Al-doped antipolar orthorhombic Pbca Hf0.5Zr0.5O2 with 12.5% Al on the cation sites and 3.12% charge-compensating O vacancies on the O sites, in-plane lattice fixed to the polar phase's (001) plane at -2% biaxial strain, most stable orientation of this phase, one Hf14Zr14Al4O62 special quasirandom structure; DFT-PBEsol (remark: not checked against measurements); short lattice constant of the pseudocubic cell: 4.895 Å; intermediate axis length of the pseudocubic unit cell: 5.113 Å; largest pseudocubic lattice parameter: 5.180 Å
tetragonal (P42/nmc) HfO2 with Si on 6.25% of the cation sites and Sn on 6.25% of the cation sites, stress-free, one quasi-random Hf28Si2Sn2O64 cell; DFT-r2SCAN (remark: not checked against measurements; the tetragonal cell is distorted, and is tetragonal only on average); short lattice constant of the pseudocubic cell: 5.039 Å; intermediate axis length of the pseudocubic unit cell: 5.073 Å; largest pseudocubic lattice parameter: 5.266 Å
Sr-doped antipolar orthorhombic Pbca Hf0.5Zr0.5O2 with 3.12% Sr on the cation sites and 1.56% charge-compensating O vacancies on the O sites, in-plane lattice fixed to the polar phase's (111) plane at -3% biaxial strain, most stable orientation of this phase, one Zr16Hf15SrO63 special quasirandom structure; DFT-r2SCAN (remark: not checked against measurements); short lattice constant of the pseudocubic cell: 4.987 Å; intermediate axis length of the pseudocubic unit cell: 5.061 Å; largest pseudocubic lattice parameter: 5.205 Å
Sr/Nb co-doped tetragonal HfO2 (P42/nmc) with 6.25% Sr and 12.5% Nb on the cation sites, cell and ions relaxed to zero stress, single Hf26Nb4Sr2O64 SQS cell; DFT (LDA) (remark: not checked against measurements; the tetragonal cell is distorted, and is tetragonal only on average); short lattice constant of the pseudocubic cell: 5.027 Å; intermediate axis length of the pseudocubic unit cell: 5.048 Å; largest pseudocubic lattice parameter: 5.200 Å
Ca/Ta co-doped tetragonal Hf0.5Zr0.5O2 (P42/nmc) with 6.25% Ca and 12.5% Ta on the cation sites, cell and ions relaxed to zero stress, single Hf13Zr13Ta4Ca2O64 SQS cell; DFT-r2SCAN (remark: not checked against measurements; the tetragonal cell is distorted, and is tetragonal only on average); short lattice constant of the pseudocubic cell: 5.082 Å; intermediate axis length of the pseudocubic unit cell: 5.102 Å; largest pseudocubic lattice parameter: 5.308 Å
Ba-doped antipolar orthorhombic Pbca Hf0.5Zr0.5O2 with 3.12% Ba on the cation sites and 1.56% charge-compensating O vacancies on the O sites, in-plane lattice fixed to the polar phase's (001) plane at -1% biaxial strain, most stable orientation of this phase, one Zr16Hf15BaO63 special quasirandom structure; r²SCAN+rVV10 (remark: not checked against measurements); short lattice constant of the pseudocubic cell: 4.992 Å; intermediate axis length of the pseudocubic unit cell: 5.122 Å; largest pseudocubic lattice parameter: 5.219 Å
yttrium- and chlorine-doped tetragonal ZrO2 (space group P42/nmc) with Y on 6.25% of the cation sites and Cl on 3.12% of the anion sites, cell and ions relaxed to zero stress, single Zr30Y2O62Cl2 SQS cell; DFT-r2SCAN (remark: not checked against measurements); short lattice constant of the pseudocubic cell: 5.154 Å; intermediate axis length of the pseudocubic unit cell: 5.170 Å; largest pseudocubic lattice parameter: 5.312 Å
Nd-doped antipolar orthorhombic Pbca HfO2 with 6.25% Nd on the cation sites and 1.56% charge-compensating O vacancies on the O sites, in-plane lattice fixed to the polar phase's (111) plane at 0% biaxial strain, most stable orientation of this phase, one Hf30Nd2O63 special quasirandom structure; r²SCAN+rVV10 (remark: not checked against measurements); short lattice constant of the pseudocubic cell: 5.020 Å; intermediate axis length of the pseudocubic unit cell: 5.082 Å; largest pseudocubic lattice parameter: 5.247 Å
Hf0.5Zr0.5O2:Al,P (6.25 and 6.25 cat%, respectively) in the monoclinic P21/c phase, cell and ions relaxed to zero stress, single Hf14Zr14Al2P2O64 SQS cell; DFT-HSE06 (remark: not checked against measurements; a more distorted form of the stress-free monoclinic phase is lower); short lattice constant of the pseudocubic cell: 5.123 Å; intermediate axis length of the pseudocubic unit cell: 5.174 Å; largest pseudocubic lattice parameter: 5.337 Å
Zn-doped antipolar orthorhombic Pbca ZrO2 with 3.12% Zn on the cation sites and 1.56% charge-compensating O vacancies on the O sites, in-plane lattice fixed to the polar phase's (001) plane at -2% biaxial strain, most stable orientation of this phase, one Zr31ZnO63 special quasirandom structure; DFT (LDA) (remark: not checked against measurements); short lattice constant of the pseudocubic cell: 4.913 Å; intermediate axis length of the pseudocubic unit cell: 5.101 Å; largest pseudocubic lattice parameter: 5.212 Å
antipolar orthorhombic (Pbca) HfO2 with Gd on 12.5% of the cation sites and compensating vacancies on 3.12% of the O sites, clamped to the polar phase's (111) plane at +2% biaxial strain, in its own lowest orientation, one quasi-random Hf28Gd4O62 cell; DFT-r2SCAN (remark: not checked against measurements); short lattice constant of the pseudocubic cell: 5.115 Å; intermediate axis length of the pseudocubic unit cell: 5.172 Å; largest pseudocubic lattice parameter: 5.282 Å
antipolar Pbca-ZrO2 with 9.38% of the host cations replaced by lanthanum and 9.38% by vanadium, cell and ions relaxed to zero stress, single Zr26La3V3O64 SQS cell; DFT-PBEsol (remark: not checked against measurements); short lattice constant of the pseudocubic cell: 5.055 Å; intermediate axis length of the pseudocubic unit cell: 5.108 Å; largest pseudocubic lattice parameter: 5.274 Å
Sr-doped antipolar orthorhombic Pbca HfO2 with 6.25% Sr on the cation sites and 3.12% charge-compensating O vacancies on the O sites, in-plane lattice fixed to the polar phase's (001) plane at +2% biaxial strain, most stable orientation of this phase, one Hf30Sr2O62 special quasirandom structure; r²SCAN+rVV10 (remark: not checked against measurements); short lattice constant of the pseudocubic cell: 4.965 Å; intermediate axis length of the pseudocubic unit cell: 5.122 Å; largest pseudocubic lattice parameter: 5.363 Å
Hf0.5Zr0.5O2:Ga,P (9.38 and 9.38 cat%, respectively) in the monoclinic P21/c phase, cell and ions relaxed to zero stress, single Hf13Zr13Ga3P3O64 SQS cell; DFT (LDA) (remark: not checked against measurements); short lattice constant of the pseudocubic cell: 5.051 Å; intermediate axis length of the pseudocubic unit cell: 5.135 Å; largest pseudocubic lattice parameter: 5.293 Å
Ga-doped antipolar orthorhombic Pbca ZrO2 with 6.25% Ga on the cation sites and 1.56% charge-compensating O vacancies on the O sites, in-plane lattice fixed to the polar phase's (001) plane at +2% biaxial strain, most stable orientation of this phase, one Zr30Ga2O63 special quasirandom structure; DFT-r2SCAN (remark: not checked against measurements); short lattice constant of the pseudocubic cell: 4.954 Å; intermediate axis length of the pseudocubic unit cell: 5.163 Å; largest pseudocubic lattice parameter: 5.386 Å
nonpolar orthorhombic Pbcn ZrO2 co-doped with 6.25% Sc on the cation sublattice and 3.12% Cl on the anion sublattice, cell and ions relaxed to zero stress, single Zr30Sc2O62Cl2 SQS cell; DFT-PBEsol (remark: not checked against measurements); short lattice constant of the pseudocubic cell: 5.023 Å; intermediate axis length of the pseudocubic unit cell: 5.214 Å; largest pseudocubic lattice parameter: 5.661 Å